Computed values

HSE06 run on Zn2Pb2SeS3 (Pm) finished: theoretical band gap = 2.49 eV
HSE06 run on MgMnSn (P4/nmm) finished: theoretical band gap = 0.00 eV